Calculated properties

Compound	Space group	Case	Functional	Calculated E_gap [eV]	expt.
zinc-blende BeTe	-	(110) facet, 9.9-Å-thick slab	HSE06@PBE	2.21	bulk BeTe (F-43m): band gap 2.8 eV
L12 PdCu3	-	(111) facet, 10.6-Å-thick slab	DFT (PBE)	0.00	bulk PdCu3 (Fm-3m): band gap 0 eV (a metal, no gap)
Lu2ScAlO6	R3	-	SCAN	4.97	-
matlockite-type BaHCl	-	(100) facet, 8.8-Å-thick slab	HSE06 hybrid DFT	4.70	-
In3GaSe4	Pm	2D form, number of layers: 2	PBE+D3(BJ)	1.07	-
PbGe2Si3C3Sn3	Cm	-	DFT (PBEsol)	0.00	-
1T-SnS2	-	-	DFT-LDA	1.02	band gap 2.1 eV (berndtite)
PbZrS3	Pnma	(010) surface, 5.6 Å film	HSE06@PBE	2.56	-
Na3SbS4	I-43m	-	PBE0@PBE	3.78	-
CdHgSSe	P3m1	(11-20) facet, 8.6-Å-thick slab	HSE06+D3(BJ)	2.01	-
LiCuClBr	P3m1	(11-20) surface, 5.8 Å film	DFT (PBE)	2.55	-
WSTe	P6_3mc	2D form, number of layers: 2	HSE06@PBE	0.58	-